{"formula": "InGaZnO₄ in the amorphous state", "case": "Ga atom (bonded to 4 O; 3.35 Å from the defect) at interstitial H (charge -1; as H on metal; nearest metals Zn at 1.6 Å, Zn at 1.8 Å, Ga at 2.6 Å, Zn at 2.7 Å and In at 3.2 Å)", "xc": "r2SCAN", "remark": "such values missed their lab check; a learned potential made the glass; usually not the lowest form at this charge", "⁷¹Ga quadrupolar coupling constant C_Q [MHz]": -6.5, "quadrupolar asymmetry parameter ηQ": 0.67}